* α-cristobalite SiO2(101) at a single-silanol coverage of 4.9 groups/nm², etch step (*NH)Si(CH3)3 + HF(g) + H2O(g) → *NH2 + H2O(g) + SiF(CH3)3(g) (HF breaking the last Si-N back bond, with H2O as the proton's relay), 1.63 nm² cell: RPBE//r²SCAN+rVV10 (remark: r2SCAN+rVV10 missed its lab check on barriers; a better way to the gas may need less) overall energy barrier (largest increase from any state to a subsequent one, including desorption) 0.84 eV